r²SCAN+U gives the (110) surface of SrMnO3 (Pm-3m) (ending in half a plane of O over SrMnO) a local magnetic moment of the topmost Mn atoms of 2.34 Bohr magnetons.
r²SCAN gives a nearest-neighbor La_Zr–F_O pair in ZrSiO4 (I41/amd) a metastable transition level ε(0/-) measured from the VBM of 5.29 eV.